- KHgScF6 (P-31c): DFT (r2SCAN) Hg quadrupolar coupling magnitude 119 MHz, highest Hg NQR frequency 59.4 MHz
- ZnNiP4O12 (C2/c), 600 K: r²SCAN+U ω at 50% κ_ph accumulation (100 nm grains) 63 cm^-1, ω at 90% κ_ph accumulation (100 nm grains) 515 cm^-1
- Pnma Ca2GeO4(100) on P42/mbc PdSe(110): r²SCAN+rVV10 shortest interfacial contact distance 2.98 Å, interface dipole potential -0.55 eV
- HgBe2In2Cl6 (P-1): r²SCAN+rVV10 Hg-site V_zz -7.77 ×10²¹ V/m², η_Q(Hg) 0.64, Hg quadrupolar coupling magnitude 72.7 MHz, highest Hg NQR frequency 38.8 MHz
- Hf2CrZn (P4/mmm): r²SCAN + spin-orbit coupling Hf orbital moment for magnetization along the c axis -0.047 μ_B, orbital moment of Hf for a-axis magnetisation -0.038 μ_B
- RbEuIrH6 (F-43m): r²SCAN+U Curie transition temperature 2.8 K, mean-field ordering temperature 3.5 K, Curie-Weiss temperature θ_CW 3.5 K, width of the magnon spectrum 0.35 meV, spin-wave stiffness 1.3 meV Å², exchange stiffness 0.03 pJ/m
- cubic CeO2, geometry optimized with r2SCAN: G0W0 and the Bethe-Salpeter equation, for the lowest exciton, which may be dark or indirect (remark: estimated for the indirect exciton, with the direct one at 2.91 eV) calculated optical (excitonic) gap 2.80 eV; vs expt.: band gap 3.15 eV
- amorphous Mo0.78Hf0.22: DFT (r2SCAN) (remark: a learned potential made the glass) E-modulus 113.226 GPa
- AgIrF5 (C2/c): DFT (r2SCAN) modulus of the Ir atomic spin moment with SO coupling 0.32 μ_B
- Zr3AuC2 (P6_3/mmc): DFT (r2SCAN) Au-site V_zz -21.5 ×10²¹ V/m², η_Q(Au) 0.00, Au quadrupolar coupling magnitude 285 MHz, highest Au NQR frequency 142 MHz
- Ce(SO4)2·4H2O (Fddd): r²SCAN + spin-orbit coupling (remark: The undoped crystal's own electrons and holes change the coefficient by 10 μV/K or more up to 10¹⁸ per cm³ at 900 K, and the second set's often at heavier doping and lower temperature too. Those values hang on the gap, and on giving electrons and holes the same relaxation time. r2SCAN usually makes a gap too narrow. HSE06 gives these bands a gap of 2.56 eV; The holes are so heavy that they may hop rather than move in bands, which the calculation assumes) n_i at 600 K 1.7e+16 per cm³
- La2PdAu (Amm2): DFT (r2SCAN) Au quadrupolar coupling magnitude 203 MHz, highest Au NQR frequency 102 MHz